[r2SCAN molecular dynamics] bare monoclinic HfO2(-111), one impact of a neutral 25 eV Br atom, incident along the normal, on a line that passes 0.80 Å from O 1.2 Å below the top and 1.59 Å from Hf 1.2 Å below the top, slab at 0 K, depths below the host's highest atom, negative above it (remark: one trajectory, not a mean): potential energy change at 1.2 fs = -0.14 eV, potential energy change at 9.2 fs = -0.32 eV, potential energy change at 17.3 fs = -0.57 eV, potential energy change at 25.3 fs = -0.29 eV, potential energy change at 33.5 fs = 2.43 eV, potential energy change at 43.7 fs = 9.80 eV
[r2SCAN molecular dynamics] Si(110) with one H on every top Si atom and 6.4 per nm² of further H added, recoil ejection of SiH3 from the surface, 1.25 nm² cell, 0 K, one simulation of a 5.11 eV kick along the outward normal to the whole SiH3 unit, which is anchored by 1 Si-Si bond and whose Si sits 1.36 Å below the top atom: potential energy change at 9.19 fs = 0.49 eV, potential energy change at 19.71 fs = 1.28 eV, potential energy change at 31.65 fs = 1.96 eV, potential energy change at 44.49 fs = 2.51 eV, potential energy change at 62.03 fs = 3.05 eV, potential energy change at 84.03 fs = 3.59 eV